{"formula": "a shorted capacitor of wurtzite Al0.86Sc0.14N (0001) between Mo-ended MoN(0001) electrodes", "case": "8 cation planes thick, ordered alloy with zigzag chains of the rarer cation, NiAs-type MoN strained to fit the film, abrupt single-domain model, planes counted from the interface that the polarization points away from", "xc": "r2SCAN+rVV10", "remark": "not checked against measurements", "density of states at the Fermi level in cation plane 7 [per eV per cation]": 0.011, "density of states at the Fermi level in cation plane 8 [per eV per cation]": 0.041}
{"formula": "vitreous AlN", "case": "reaction Al-N + CH3OH → Al-OCH3 + H-N of one molecule with one Al-N bond, at a 1.89 Å Al–N bond taken as representative, attacked Al coordinated to 4 N, leaving N to 4 Al at angles of 100°, 121° and 122° to the bond, FS", "xc": "r2SCAN+rVV10", "remark": "a learned potential made the glass; other bonds change too; the molecule falls apart with no barrier; the attacked bond doesn't fully break", "Bader charge of the attacked Al [e]": 2.44, "Bader charge of the leaving N [e]": -2.03, "Bader charge of the molecule's O [e]": -1.45, "Bader charge of the transferred H [e]": 0.39}
{"formula": "reaction Al(C2H5)3Cl* + ZrCp2Cl* → Zr(C2H5)Cp2Cl* + Al(C2H5)2Cl* on Al-terminated D023-ZrAl3(110)", "xc": "harmonic transition-state theory on r2SCAN+rVV10//rev-vdW-DF2", "remark": "the same calculation in rev-vdW-DF2 missed its lab check on barriers; the path's real top is probably higher; only an estimate, as no saddle converged", "log10 of the forward rate constant in s⁻¹ (200 °C, per site at unit coverages)": -0.5, "log10 of the forward rate constant in s⁻¹ (300 °C, per site at unit coverages)": 1.8, "log10 of the forward rate constant in s⁻¹ (400 °C, per site at unit coverages)": 3.5, "log10 of the backward rate constant in s⁻¹ (300 °C, per site at unit coverages)": 1.8}
{"formula": "the reaction SiH2I2* → SiHI2* + H* on Co/Si-terminated CoSi(100) precovered with 3.4 CO per nm²", "case": "1.17 nm² cell", "xc": "harmonic transition-state theory on optB88-vdW//rev-vdW-DF2", "remark": "the same calculation in rev-vdW-DF2 missed its lab check on clean surfaces' barriers; an adsorbed state may be short-lived", "log10 of the forward rate constant in s⁻¹ (200 °C)": 10.7, "log10 of the forward rate constant in s⁻¹ (300 °C)": 11.1, "log10 of the forward rate constant in s⁻¹ (400 °C)": 11.5}